DFT results

DD-PBE0 on HSE06 geometries predicts that a Sn-on-Hf substitution in monoclinic HfO2 (q = -1, S = 1/2, approximately C1 symmetry) (remark: this charge is never the stable one) has a N↑ − N↓ summed over all Hf atoms of 0.09 electrons, a N↑ − N↓ summed over all O atoms of 0.51 electrons and a N↑ − N↓ summed over all Sn atoms of 0.41 electrons.
rev-vdW-DF2 predicts that the Si3H8 adsorbate on the Ni/Si-terminated NiSi(111) facet (remark: some starts fell apart, so it may be short-lived) has a vibrational zero-point energy change accompanying adsorption of -0.01 eV, a q_Bader(ads) of -0.05 e, a work-function difference between the surface with and without the adsorbate, one adsorbate per 1.16 nm² of -0.35 eV and a maximum harmonic vibrational wavenumber of the adsorbate of 2168 1/cm.